DFT results

r2SCAN molecular dynamics predicts that a recoiling O atom in InGaZnO4 (layered, Ga/Zn-ordered structure, axes b < a < c, bonded to 2 Ga and 2 Zn, 182-atom cell at 0 K, kicked about 3° off the line of one of its bonds, towards that neighbour, 3° from pointing at a bonded neighbour, 82° from the c axis, on a line that passes 0.1 Å from the Ga atom 1.9 Å ahead) has a max. PKA displacement (E_PKA = 11.9 eV) of 1.91 angstrom, a max. PKA displacement (E_PKA = 14.3 eV) of 2.12 angstrom, a max. PKA displacement (E_PKA = 17.2 eV) of 2.33 angstrom, a max. PKA displacement (E_PKA = 20.6 eV) of 2.52 angstrom, a max. PKA displacement (E_PKA = 24.8 eV) of 2.73 angstrom and a max. PKA displacement (E_PKA = 29.7 eV) of 2.98 angstrom.